{"compound": "bilayer of GaSe-type GaInS2 (S-Ga-In-S from the bottom) on PtSe2 in AbC AccA stacking", "system": "anion positions in capital letters, lowest plane first, strained to remove the lattice mismatch", "method": "rev-vdW-DF2", "remark": "not checked against measurements; sensitive to the choice of valence shells", "spacing of the atomic planes bounding the van der Waals gap [angstrom]": 2.990}
{"compound": "a bilayer of ZrSSe (S-Zr-Se from the bottom) on PtSe2 in AbC AbC stacking", "system": "sites lettered from the bottom, anions in capitals, strained to a common lattice", "method": "optB86b-vdW", "remark": "not checked against measurements; sensitive to the choice of valence shells", "spacing of the atomic planes bounding the van der Waals gap [angstrom]": 2.882}
{"compound": "PtS₂ under PtSSe (Se-Pt-S from the bottom), AbC AcB-stacked bilayer", "system": "anion positions in capital letters, lowest plane first, strained to remove the lattice mismatch", "method": "r2SCAN+rVV10", "remark": "not checked against measurements", "spacing of the atomic planes bounding the van der Waals gap [angstrom]": 2.972, "potential step (top vacuum minus bottom vacuum) [mV]": -478.7, "wavenumber of the rigid-layer shear mode [cm^-1]": 18.9, "LB mode frequency (rigid-layer approximation) [cm^-1]": 27.7, "2D electron density lost by the bottom layer to the top layer [×10¹² cm⁻²]": -8.20}
{"compound": "a bilayer of WSSe (S-W-Se from the bottom) on WSSe (Se-W-S from the bottom) in AbA BcB stacking", "system": "under a vertical pressure of 2 GPa, sites lettered from the bottom, anions in capitals", "method": "optB86b-vdW", "remark": "not checked against measurements; sensitive to the choice of valence shells", "spacing of the atomic planes bounding the van der Waals gap [angstrom]": 2.826}
{"compound": "bilayer of H-MoSeTe (Se-Mo-Te from the bottom) in AbA BaB stacking", "system": "site order: bottom to top, uppercase = anion", "method": "optB86b-vdW", "remark": "not checked against measurements; sensitive to the choice of valence shells", "spacing of the atomic planes bounding the van der Waals gap [angstrom]": 3.280}
{"compound": "a parallel bilayer of MgBr2 on GaSe in AbbA BcA stacking", "system": "sites lettered from the bottom, anions in capitals, strained to a common lattice", "method": "LDA", "remark": "not checked against measurements", "spacing of the atomic planes bounding the van der Waals gap [angstrom]": 3.165, "potential step (top vacuum minus bottom vacuum) [mV]": 123.3, "wavenumber of the rigid-layer shear mode [cm^-1]": 13.9, "LB mode frequency (rigid-layer approximation) [cm^-1]": 28.4}
{"compound": "bilayer of GaSe-type Ga2SSe (Se-Ga-Ga-S from the bottom) on GaSe in AbbA BccB stacking", "system": "anion positions in capital letters, lowest plane first, strained to remove the lattice mismatch", "method": "LDA", "remark": "not checked against measurements", "spacing of the atomic planes bounding the van der Waals gap [angstrom]": 3.124, "potential step (top vacuum minus bottom vacuum) [mV]": -253.7, "wavenumber of the rigid-layer shear mode [cm^-1]": 14.2, "LB mode frequency (rigid-layer approximation) [cm^-1]": 25.6}
{"compound": "180°-twisted heterobilayer of MgCl₂ atop SnS₂ with the stacking sequence AbC AcB", "system": "anion positions in capital letters, lowest plane first, strained to remove the lattice mismatch", "method": "LDA", "remark": "not checked against measurements", "spacing of the atomic planes bounding the van der Waals gap [angstrom]": 2.976, "potential step (top vacuum minus bottom vacuum) [mV]": 124.1, "wavenumber of the rigid-layer shear mode [cm^-1]": 19.3, "LB mode frequency (rigid-layer approximation) [cm^-1]": 38.1}
{"compound": "an antiparallel bilayer of CdI2-type ZnCl2 on GaS in AbbA BaC stacking", "system": "sites lettered from the bottom, anions in capitals, strained to a common lattice", "method": "optB86b-vdW", "remark": "not checked against measurements", "spacing of the atomic planes bounding the van der Waals gap [angstrom]": 3.129, "potential step (top vacuum minus bottom vacuum) [mV]": 74.1, "wavenumber of the rigid-layer shear mode [cm^-1]": 16.2, "LB mode frequency (rigid-layer approximation) [cm^-1]": 34.3}
{"compound": "antiparallel ZnBr₂/SnSe₂ heterobilayer (CdI₂-type ZnBr₂ on top) in AbC AcB stacking", "system": "anion positions in capital letters, lowest plane first, strained to remove the lattice mismatch", "method": "r2SCAN+rVV10", "remark": "not checked against measurements", "spacing of the atomic planes bounding the van der Waals gap [angstrom]": 3.265, "potential step (top vacuum minus bottom vacuum) [mV]": 99.9, "LB mode frequency (rigid-layer approximation) [cm^-1]": 26.8, "2D electron density lost by the bottom layer to the top layer [×10¹² cm⁻²]": -2.81}
{"compound": "bilayer of PtSSe (Se-Pt-S from the bottom) on PtSSe (S-Pt-Se from the bottom) in AbC AcB stacking", "system": "site order: bottom to top, uppercase = anion", "method": "optB86b-vdW", "remark": "not checked against measurements; sensitive to the choice of valence shells", "spacing of the atomic planes bounding the van der Waals gap [angstrom]": 2.941}
{"compound": "antiparallel-oriented GaTe bilayer (GaSe-type), AbbA-BaaB", "system": "site order: bottom to top, uppercase = anion", "method": "r2SCAN+rVV10", "spacing of the atomic planes bounding the van der Waals gap [angstrom]": 3.570, "wavenumber of the rigid-layer shear mode [cm^-1]": 11.7, "LB mode frequency (rigid-layer approximation) [cm^-1]": 21.5}
{"compound": "a parallel bilayer of CdI2-type ZnCl2 on PtS2 in AbC AbC stacking", "system": "sites lettered from the bottom, anions in capitals, strained to a common lattice", "method": "LDA", "remark": "not checked against measurements", "spacing of the atomic planes bounding the van der Waals gap [angstrom]": 2.891, "potential step (top vacuum minus bottom vacuum) [mV]": 259.0, "wavenumber of the rigid-layer shear mode [cm^-1]": 19.2, "LB mode frequency (rigid-layer approximation) [cm^-1]": 31.0}
{"compound": "P-AlS/HfS₂ with GaSe-type AlS above HfS₂, AbC AbbA stacking", "system": "anion positions in capital letters, lowest plane first, strained to remove the lattice mismatch", "method": "r2SCAN+rVV10", "remark": "not checked against measurements", "spacing of the atomic planes bounding the van der Waals gap [angstrom]": 3.108, "potential step (top vacuum minus bottom vacuum) [mV]": 74.9, "wavenumber of the rigid-layer shear mode [cm^-1]": 19.1, "LB mode frequency (rigid-layer approximation) [cm^-1]": 36.7, "2D electron density lost by the bottom layer to the top layer [×10¹² cm⁻²]": -1.77}
{"compound": "bilayer of boron phosphide on MoSSe (Se-Mo-S from the bottom) in AbA Bc stacking", "system": "anion positions in capital letters, lowest plane first, strained to remove the lattice mismatch", "method": "optB86b-vdW", "remark": "not checked against measurements; sensitive to the choice of valence shells", "spacing of the atomic planes bounding the van der Waals gap [angstrom]": 3.267}
{"compound": "bilayer GaSe-structure Ga₂SSe in AbbA BaaB stacking with Se faces meeting at the interface (S-Ga-Ga-Se below, Se-Ga-Ga-S above)", "system": "site order: bottom to top, uppercase = anion", "method": "r2SCAN+rVV10", "remark": "not checked against measurements", "spacing of the atomic planes bounding the van der Waals gap [angstrom]": 3.348, "wavenumber of the rigid-layer shear mode [cm^-1]": 13.5, "LB mode frequency (rigid-layer approximation) [cm^-1]": 27.0}
{"compound": "monolayer HfSSe on monolayer SnS₂, Se-Hf-S from the bottom, in AbC AbC stacking", "system": "anion positions in capital letters, lowest plane first, strained to remove the lattice mismatch", "method": "rev-vdW-DF2", "remark": "not checked against measurements; sensitive to the choice of valence shells", "spacing of the atomic planes bounding the van der Waals gap [angstrom]": 2.955}
{"compound": "AbC AbC-stacked parallel CdCl₂-on-ZrSe₂ heterobilayer", "system": "anion positions in capital letters, lowest plane first, strained to remove the lattice mismatch", "method": "LDA", "remark": "not checked against measurements", "spacing of the atomic planes bounding the van der Waals gap [angstrom]": 2.879, "potential step (top vacuum minus bottom vacuum) [mV]": 97.8, "wavenumber of the rigid-layer shear mode [cm^-1]": 17.5, "LB mode frequency (rigid-layer approximation) [cm^-1]": 33.2}
{"compound": "HfSSe (Se-Hf-S from the top) on GaSe in the AbbA BaC stacking", "system": "anion positions in capital letters, lowest plane first, strained to remove the lattice mismatch", "method": "LDA", "remark": "not checked against measurements", "spacing of the atomic planes bounding the van der Waals gap [angstrom]": 3.050, "potential step (top vacuum minus bottom vacuum) [mV]": -114.6, "wavenumber of the rigid-layer shear mode [cm^-1]": 10.7, "LB mode frequency (rigid-layer approximation) [cm^-1]": 26.8}
{"compound": "bilayer of α-In2Se3-type Al2Te3 (fourfold side up) on α-In2Se3-type Al2Te3 (fourfold side down) in AbBcA BcAaB stacking", "system": "site order: bottom to top, uppercase = anion", "method": "rev-vdW-DF2", "remark": "not checked against measurements; sensitive to the choice of valence shells", "spacing of the atomic planes bounding the van der Waals gap [angstrom]": 3.318}
{"compound": "double-layer WSi₂N₄ with no interlayer rotation and AbBcBbA BcCaCcB stacking order", "system": "+4% in-plane biaxial strain, sites labeled bottom to top, uppercase for anions and lowercase for cations", "method": "LDA", "remark": "not checked against measurements", "spacing of the atomic planes bounding the van der Waals gap [angstrom]": 2.944, "potential step (top vacuum minus bottom vacuum) [mV]": 234.5, "wavenumber of the rigid-layer shear mode [cm^-1]": 17.1, "LB mode frequency (rigid-layer approximation) [cm^-1]": 25.1, "avg. ESP at upper-layer atoms minus avg. ESP at lower-layer atoms [mV]": 228.8}